Calculations on Ag3Zn3Sn2 in Pm (-0.5% equibiaxial strain in (010)) with MACE-MPA-0 (machine-learned potential) yield a cell volume per atom of 19.6 A^3/atom. With PBE0, we obtain for Cu2Nb4O11 in C2/m a calculated lowest direct bandgap of 2.417 eV. With PBE, we obtain for In2Ga5As7 in R3m (+2% biaxial strain in the (0001) plane, other dimensions held) an E_strain of 7.903 meV atom⁻¹ and an avg. in-plane stress (+ = tension) of 2.480 GPa. With rSCAN, we obtain for ordered Sn0.25Ge0.625Si0.125 in P3m1 a cell volume per atom of 25.6 A^3/atom.